Simulation summary

Q: What does DFT (r2SCAN) give for tetragonal AlZn5Ag2Mg2 (P4/mbm)?
A: The interband part of Im ε(ω) at a photon energy of 0.5 eV is 128, the interband part of Im ε(ω) at a photon energy of 0.75 eV is 109, the interband part of Im ε(ω) at a photon energy of 1 eV is 100, the interband part of Im ε(ω) at a photon energy of 1.25 eV is 53, the interband part of Im ε(ω) at a photon energy of 1.5 eV is 34 and the interband part of Im ε(ω) at a photon energy of 2 eV is 21.

Q: What does r2SCAN+rVV10 give for KScSnBr6 (P-31c)?
A: The computed minimum direct band gap with spin-orbit coupling is 2.80 eV.